{"formula": "CuNi4GaSe8", "sg": "F-43m", "case": "+0.75% biaxial strain in the (110) plane", "xc": "PBEsol", "remark": "doubtful", "half-trace of the in-plane stress tensor (compression negative) [GPa]": 0.951}
{"formula": "Ti4Co7Ge3Si3", "sg": "R3m", "case": "-2% biaxial strain in the (0001) plane", "xc": "r2SCAN", "half-trace of the in-plane stress tensor (compression negative) [GPa]": -9.289}
{"formula": "Cd3In2SiO8", "sg": "Cm", "case": "+2% biaxial strain in the (100) plane, other dimensions held", "xc": "PBE", "half-trace of the in-plane stress tensor (compression negative) [GPa]": 4.215}
{"formula": "ordered SnSe0.25Te0.75", "sg": "P4/mmm", "case": "-1.5% biaxial strain in the (001) plane", "xc": "PBE", "half-trace of the in-plane stress tensor (compression negative) [GPa]": -2.015}
{"formula": "In2AlAsSb2", "sg": "Imm2", "case": "-4.5% biaxial strain in the (001) plane", "xc": "LDA", "half-trace of the in-plane stress tensor (compression negative) [GPa]": -3.972}
{"formula": "Ge3Si3N8", "sg": "R3", "case": "-3.6% biaxial strain in the (0001) plane", "xc": "PBE", "half-trace of the in-plane stress tensor (compression negative) [GPa]": -19.53}
{"formula": "AuCoAs2", "sg": "P-3m1", "case": "-1.5% biaxial strain in the (10-10) plane", "xc": "PET-MAD-S 1.6 (machine-learned potential)", "half-trace of the in-plane stress tensor (compression negative) [GPa]": -1.333}
{"formula": "K2HgO2", "sg": "I4/mmm", "case": "-3% biaxial strain in the (110) plane, other dimensions held", "xc": "PBEsol", "half-trace of the in-plane stress tensor (compression negative) [GPa]": -3.690}
{"formula": "ZrSi5N8", "sg": "I-4", "case": "+1.5% biaxial strain in the (001) plane, other dimensions held", "xc": "LDA", "half-trace of the in-plane stress tensor (compression negative) [GPa]": 7.895}
{"formula": "NiAl2In", "sg": "P2/m", "case": "-1.2% biaxial strain in the (001) plane", "xc": "PBE", "half-trace of the in-plane stress tensor (compression negative) [GPa]": -1.345}
{"formula": "Hg2ZnTe3", "sg": "C2", "case": "+2% biaxial strain in the (001) plane, other dimensions held", "xc": "Stillinger-Weber (force field)", "remark": "doubtful: it relaxed to a cell whose proportions differ from the given one's by over 8%", "half-trace of the in-plane stress tensor (compression negative) [GPa]": 0.640}
{"formula": "AuSn2Sb2", "sg": "Aea2", "case": "-1% biaxial strain in the (001) plane", "xc": "PBEsol", "half-trace of the in-plane stress tensor (compression negative) [GPa]": -0.680}
{"formula": "V2STe2", "sg": "P3m1", "case": "-3.6% biaxial strain in the (0001) plane, other dimensions held", "xc": "PBE", "half-trace of the in-plane stress tensor (compression negative) [GPa]": -9.065}
{"formula": "CsCl-type VRu", "case": "-2% biaxial strain in the (001) plane", "xc": "LDA", "remark": "doubtful", "half-trace of the in-plane stress tensor (compression negative) [GPa]": -4.588}
{"formula": "ordered CdSn0.5Ge0.5O3", "sg": "R3", "case": "+2.4% biaxial strain in the (0001) plane, other dimensions held", "xc": "PBE", "half-trace of the in-plane stress tensor (compression negative) [GPa]": 8.031}
{"formula": "ScCu2InO4", "sg": "P-3m1", "case": "-3% biaxial strain in the (0001) plane", "xc": "r2SCAN", "half-trace of the in-plane stress tensor (compression negative) [GPa]": -7.301}